Formula & Symmetry & System & Theory & Ionization potential [eV] \\
\hline
monoclinic Hg2P3Cl & #15 & (001)-oriented surface, 11.2-Å-thick slab & HSE06@PBE & 5.4 \\
orthorhombic In2GaN3 & #36 & (100)-oriented surface, 15.6-Å-thick slab & LDA & 5.4 \\
tungsten disulphide (WS2) & - & isolated sheet & HSEsol & 6.2 \\
silicon monophosphide (SiP) & - & isolated sheet & r²SCAN & 6.1 \\